Computed values

- polar orthorhombic (Pca21) HfO2 with Sr on 3.12% of the cation sites and W on 3.12% of the cation sites, zero stress, one Hf30SrWO64 special quasirandom structure (SQS): r²SCAN+rVV10 (remark: not checked against measurements) lattice constant a 5.245 Å, lattice constant b 5.033 Å, lattice constant c 5.060 Å